First-principles data

* Pb2HfSnO6 (#123), at 5 GPa: DFT (PBEsol) cell volume per atom 13.3 Å^3/atom